According to DD-PBE0 on HSE06 geometries, the Y_Zr–Y_Zr pair in baddeleyite (ZrO2) (charge -1, spin 1/2, about C1 symmetry, nucleus: Zr with 7 O at 2.06 to 2.24 Å, 2.12 Å from the atom with the most spin) (remark: this charge is never the stable one; the isotropic part lacks core polarization) has a b(⁹¹Zr) (axial hf coupling, A∥ = a + 2b) of 0.56 MHz.